DFT results

YCo₄B (space group P6/mmm)
functional: PBEsol
net spin moment: 0.6 μB per atom
observed: saturation moment per atom = 0.442 μB (CeCo4B type, 4.2 K)

CaY₆Si₂S₁₄ (space group P3)
functional: r²SCAN
net spin moment: 0.0 μB per atom

Li₂MgSiS₄ (space group Pmn2₁)
functional: PBE0
net spin moment: 0.0 μB per atom

AgMnF₆ (space group P-1)
functional: HSE06
remark: the magnetic order is undecided
net spin moment: 0.2 μB per atom